Computed values

cubic elemental rhodium (Rh) [Fm-3m, #225], (111) cleavage through a layer of substitutional As on Rh sites, 4.0 As per nm² or 1 per 4 primitive cells of the plane, neutral cell, cut between atomic planes 2.19 Å apart by r2SCAN+rVV10 on r2SCAN geometries (remark: not checked against measurements) -> rigid ΔW_sep per As atom (doped minus pure crystal) -1.32 eV, peak cohesive stress in unrelaxed cleavage, approximated by the stress at r2SCAN's peak-stress opening 30.8 GPa, relative change in peak traction compared with the pure crystal, estimated at the r2SCAN peak opening -16.9 %